{"compound": "Pt_Si–H complex near the SiO2/Si(001) interface (model 3)", "system": "in the silicon, 3.4 Å away from interface 1", "method": "HSE06", "remark": "one site in one model; the passivant doesn't stay bonded at the defect; this method missed its lab check", "isotropic HFCC (195Pt) of the atom with the largest spin population, charge state 0 [MHz]": -225.3}
{"compound": "ordered Hf0.5Zr0.5O2", "space_group": "Pc, no. 7", "system": "Ta_Hf–H_i, spin-polarized, total moment 0 μB at charge state +2 and 1 μB at charge state +1", "method": "r²SCAN", "remark": "one charge is never the lowest (negative U); the pair isn't bound at some charges; this method missed its lab check", "(2+/+) thermodynamic transition level above the valence band edge [eV]": 3.74, "(2+/+) thermodynamic transition level below the conduction band edge [eV]": 0.72}